{"compound": "ordered Mg0.5Zn0.5Te(11-20)", "space_group": "P3m1", "system": "4.4 Å film", "method": "PBEsol", "average distance from each atom to its closest neighbor [Å]": 2.606, "film thickness (nucleus to nucleus) [Å]": 2.871, "shortest interatomic distance d_min [Å]": 2.562}
{"compound": "TiIrSi2(010)", "space_group": "Pmc21", "system": "13.9 Å film", "method": "PBEsol", "average distance from each atom to its closest neighbor [Å]": 2.396, "film thickness (nucleus to nucleus) [Å]": 13.44, "shortest interatomic distance d_min [Å]": 2.305}